PBEsol+U+V (U and V by linear response) gives NiCs₃O₃ (P-1, #2) (element: Ni) a highest PBEsol+U+V on-site magnetic moment of 1.76 μB. PBEsol+U+V (U and V by linear response) gives AuNi₂AgCs₄O₈ (Cm, #8) (element: Ni) a highest PBEsol+U+V on-site magnetic moment of 0.91 μB.